Compound & Case & Method & Intrinsic atomic orbital charge on Mg [e] & Intrinsic atomic orbital charge on the catecholate ligand [e] & Intrinsic atomic orbital charge on the hydroxide ligand [e] & Mean intrinsic atomic orbital charge per water ligand [e] & Intrinsic atomic orbital charge on the most positive H [e] \\
\hline
[Mg(C6H4O2)(OH)(H2O)2]⁻ anion in water & trigonal bipyramidal, singlet, ligand bound by 2 phenolic O; ligand, in any protonation state: catecholate & ωB97M-V/SMD//B3LYP-D4 with no outer waters & 1.65 & -1.84 & -0.90 & 0.05 & 0.432 \\